Calculated properties

When the (120) surface plane of Ta4Rh5Sb5 [I-4, #82] (Ta4Rh5Sb5 termination above Ta4Rh5Sb5) is calculated with r²SCAN, the calculated surface electronic gap is 0.00 eV.
When the (001) surface plane of double perovskite Sr2TmSbO6 (2 O termination above TmSb, from the bulk band edges) is calculated with r²SCAN (remark: 4f levels left out), the CBM depth below vacuum is 1.2 eV.
When Ba6Se5S [C2/m, #12] is calculated with r2SCAN+rVV10, the E_f is -2.4 eV/atom.
We ran r2SCAN with HSE06 band edges on a vacant Sn site in TiSnO4 [Cmmm, #65] (remark: By its imaginary polar vibration the perfect crystal would distort at 0 K, and these numbers are for the undistorted form) and found that its number of singly occupied orbitals in the +2 charge state is 0.00, its number of singly occupied orbitals in the +1 charge state is 1, its number of singly occupied orbitals in the -1 charge state is 1, its number of singly occupied orbitals in the -2 charge state is 0.00 and its number of singly occupied orbitals in the -4 charge state is 0.00.
When the (001) surface plane of Ga4SnO8 [C2/m, #12] (O termination above Ga, from the bulk band edges) is calculated with HSE06, the IP is 9.2 eV.
We ran r²SCAN on the (10-11) surface plane of Y7Rh3 [P63mc, #186] (Rh termination above 2 Y and, on the other side, 3 Y termination above Y) and found that its mean surface energy γ is 1.13 J/m² and its half the trace of the mean surface stress tensor (tensile positive) is 1.1 N/m.
We ran r²SCAN on a neutral vacant Pr site in PrZn11 [I41/amd, #141] (praseodymium-rich environment) and found that its unrelaxed defect formation energy is 3.52 eV.
When H at an interstitial site in InAlN2 [I-42d, #122] is calculated with DD-RSH-CAM, the (0/+1) thermodynamic transition level above the valence band edge is 2.88 eV and the donor ionization energy (0/+1) is 0.03 eV.
When a vanadium-on-Ta substitution in Ta2O3(TeO3)2 [P21/c, #14] (site multiplicity 4, Wyckoff letter e, coordinates 0.37 0.0 0.6) is calculated with r2SCAN with HSE06 band edges (remark: further charges may be stable), the number of singly occupied orbitals in the +3 charge state is 1, the number of singly occupied orbitals in the +1 charge state is 1, the number of singly occupied orbitals in the 0 charge state is 0.00, the number of singly occupied orbitals in the -1 charge state is 1, the number of singly occupied orbitals in the -2 charge state is 2 and the number of singly occupied orbitals in the -4 charge state is 2.
When a statistically disordered mixed crystal of Cr1.25V3.75Si3 [I4/mcm, #140] is calculated with r²SCAN, the E_f is -0.5 eV/atom.
We ran r2SCAN+rVV10 with HSE06 band edges on Fe on Mg's site in BaMg2Bi2 [P-3m1] and found that its (0/+1) thermodynamic transition level above the valence band edge is 0.21 eV, its donor ionization energy (0/+1) is 0.91 eV, its acceptor ionization energy (-1/0) is 0.87 eV and its (-1/0) thermodynamic transition level below the conduction band edge is 0.26 eV.
We ran r2SCAN+U on the (11-20) surface plane of Sr6YFe(BO3)6 [R-3, #148] (SrO termination above Sr) and found that its magnetic moment within the atomic spheres of the uppermost Fe atoms is 4.01 μB.
When the (111) surface plane of full-Heusler Pd2MnSn (Mn termination above Pd) is calculated with r²SCAN, the work function Φ is 3.7 eV.
When the (10-1) surface plane of Sr3Al2Bi4 [C2/c, #15] (AlBi termination above Sr, from the bulk band edges) is calculated with HSE06, the CBM depth below vacuum is 3.0 eV.
We ran r²SCAN on the (001) surface plane of ThGeSe [I4/mmm, #139] (Se termination above Th) and found that its work function Φ is 4.4 eV.
We ran r²SCAN on the (01-1) surface plane of α-Y2Si2O7 (3 O termination above O) and found that its height of occupied surface states above the valence-band maximum (VBM) is 0.27 eV, its energy separation of unfilled surface states below the conduction-band bottom is 0.12 eV and its tensile surface stress τ averaged over in-plane directions is 2.8 N/m.